{"formula": "Ta₂TiC₂(110) slab", "sg": "C2/c, No. 15", "case": "d_slab = 13.3 Å", "xc": "PET-OMAD-S (machine-learned potential)", "E_surf [J m⁻²]": 3.7}
{"formula": "ZnSeF(100) slab", "sg": "C2, No. 5", "case": "d_slab = 10.2 Å", "xc": "HSEsol", "calculated direct gap Eg,dir [eV]": 2.192}